Calculated properties

[r2SCAN+rVV10] adsorbed GeH₄ on bare Ti(0001), coverage 0.84 per nm², reacted: split into GeH (on Ti) and 3 × H (on Ti), 3 Ge-H bonds opened (remark: the slab's magnetism is unchecked; the slab's magnetism is probably much exaggerated): E_ads,nl (nonlocal dispersion part of the adsorption energy) = -0.26 eV